First-principles data

At the MACE-MPA-0 (machine-learned potential) level, a neutral Si vacancy (site 7 of 9) in SnSi9 [Cm] (30-atom cell, Si-rich) (remark: doubtful: a label or description may not fit the structure that was computed) shows a ΔE<sub>f</sub> of 2.58 eV.
According to PBEsol, the neutral point defect Sn<sub>Si</sub> in Sn<sub>2</sub>SiGe<sub>3</sub> [P3m1] (relative to the pure elements, supercell of 24 atoms) has a ΔE<sub>f</sub> of 0.17 eV.
At the vdW-DF-cx level, the neutral point defect V<sub>O</sub> (site 2 of 3) in ordered Cd<sub>0.6</sub>Zn<sub>0.4</sub>O [R-3m] (relative to the pure elements, supercell of 30 atoms) (remark: doubtful: it includes the strain energy of another functional's geometry) shows a ΔE<sub>f</sub> of 4.01 eV.
According to rev-vdW-DF2, a neutral Li-on-Ta antisite in ferroelectric LiTaO3 [R3c] (40-atom cell, from the pure elements) (remark: doubtful: it includes the strain energy of another functional's geometry) has a ΔE<sub>f</sub> of 13.91 eV.
According to PET-OMat-S (machine-learned potential), a neutral Al vacancy in Cu3Al [P4/mmm] (32-atom cell, Cu-rich) has a ΔE<sub>f</sub> of 0.97 eV.
At the PET-OMAD-S (machine-learned potential) level, the neutral point defect V<sub>S</sub> (next to 1 Ge and 2 Si) in ordered Sn<sub>0.25</sub>Si<sub>0.25</sub>Ge<sub>0.5</sub>SSe [Pm] (relative to the pure elements, supercell of 24 atoms) (remark: doubtful: it includes the strain energy of another functional's geometry) shows a ΔE<sub>f</sub> of 1.14 eV.
At the PBE level, the neutral point defect Mg<sub>Ge</sub> in Mg<sub>2</sub>TiGeO<sub>6</sub> [R3] (relative to the pure elements, supercell of 40 atoms) shows a ΔE<sub>f</sub> of 1.93 eV.
According to PBE, the neutral point defect Si<sub>Ni</sub> in B20 NiSi (32-atom supercell, Si-rich conditions) has a ΔE<sub>f</sub> of 2.57 eV.